First-principles data

r²SCAN predicts that an O atom (bonded to 1 In, 1 Ga and 2 Zn at 1.90 to 2.22 Å) in underdense amorphous InGaZnO4 of density 5.53 g/cm³ (no defects, quench #4) (remark: such values missed their lab check; a learned potential made the glass) has an electric quadrupole coupling constant C_Q of the O-17 nucleus of 3.07 MHz and an EFG tensor asymmetry of 0.53.
HSE06 on r²SCAN geometries gives an O atom (bonded to 1 In, 1 Ga and 1 Zn at 1.80 to 2.19 Å) in amorphous mixed oxide of indium, gallium and zinc in the atomic proportions 1:3:2 (no defects, quench #2) (remark: such values missed their lab check; a learned potential made the glass) an electric quadrupole coupling constant C_Q of the O-17 nucleus of 5.44 MHz.